formula & case & theory & remark & result \\
\hline
the reaction Hacac* → acac* + H* on Pt(111) & Hacac: acetylacetone (enol), acac: acetylacetonate & RPBE//rev-vdW-DF2 & - & apparent activation energy relative to the gas-phase reactant 0.97 eV \\
formation of CH$_{2}$* and O* from HCHO* on the Ru(0001) slab with EtCp preadsorbed at a surface density of 1.9 nm⁻² & 1.59 nm² cell & optB88-vdW//rev-vdW-DF2 & the same calculation in rev-vdW-DF2 missed its lab check on clean surfaces' barriers; any barrier to entering the layer is left out & apparent activation energy relative to the gas-phase reactant -0.44 eV \\
Mo(C$_{6}$H$_{6}$)$_{2}$* → Mo(C$_{6}$H$_{6}$)* + C$_{6}$H$_{6}$* on Mo(110) precovered with 4.6 H atoms/nm² & 1.75 nm² cell & r2SCAN+rVV10//rev-vdW-DF2 & the same calculation in rev-vdW-DF2 missed its lab check on clean surfaces' barriers; a lower path, on which other bonds change too, may exist; the path may rise further; any barrier to entering the layer is left out; only an estimate, as no saddle converged & apparent activation energy relative to the gas-phase reactant -1.08 eV \\
surface reaction TiI₄(ads) → TiI₃(ads) + I(ads) on C49-TiSi₂(021) with Si termination (lattice parameters a < c < b) & - & r2SCAN+rVV10//rev-vdW-DF2 & the same calculation in rev-vdW-DF2 missed its lab check; the saddle has no imaginary mode on a rigid slab; the surface itself rearranges; it probably has a faster way to split & apparent activation energy relative to the gas-phase reactant -1.99 eV \\
*BF$_{3}$ → *BF$_{2}$ + *F over Rh(211) & - & RPBE//rev-vdW-DF2 & - & apparent activation energy relative to the gas-phase reactant 1.05 eV \\
the reaction N2* → 2 N* on Ir(111) precovered with 3.9 NH per nm² & 1.03 nm² cell & optB88-vdW//rev-vdW-DF2 & the same calculation in rev-vdW-DF2 missed its lab check on clean surfaces' barriers; the barrier may be far too high, as the path may not begin at the reactant's lowest pose; counts from the reactant's rearranged layer; the top may be too high, as its layer is in a higher form than the reactant's; the search may have missed a lower arrangement of the layer & apparent activation energy relative to the gas-phase reactant 2.44 eV; change in transition-state energy from the clean surface, with both energies relative to the gas 0.50 eV \\
the reaction SiH2I2* → SiH2I* + I* on Si-terminated tetragonal MoSi2(112) precovered with 16.9 Si per nm² & 1.24 nm² cell & r2SCAN+rVV10//rev-vdW-DF2 & the same calculation in rev-vdW-DF2 missed its lab check on clean surfaces' barriers; the layer has a lower arrangement that the search missed; the surface itself rearranges; counts from the reactant's rearranged layer & apparent activation energy relative to the gas-phase reactant -0.44 eV; change in transition-state energy from the clean surface, with both energies relative to the gas -0.01 eV \\
reaction Cu(hfac)(vtms)* → Cu(vtms)* + hfac* on Al-terminated θ-CuAl2(001) precovered with 21.9 Cu per nm² & 1.83 nm² cell, hfac: hexafluoroacetylacetonate, vtms: vinyltrimethylsilane, SiC5H12 & RPBE//rev-vdW-DF2 & the saddle has no imaginary mode on a rigid slab; the surface itself rearranges; counts from the reactant's rearranged layer; the layer is metastable; the top lies below the separated reactants or products & apparent activation energy relative to the gas-phase reactant 0.19 eV \\
*AlFI$_{2}$ → *AlFI + *I on the Al/Ni-terminated NiAl(110) facet & - & optB88-vdW//rev-vdW-DF2 & the same calculation in rev-vdW-DF2 missed its lab check & apparent activation energy relative to the gas-phase reactant -2.03 eV \\